When CdHgZn2TeSe3 in No. 8 is calculated with DFT (PBEsol), the calculated band gap is 0.18 eV.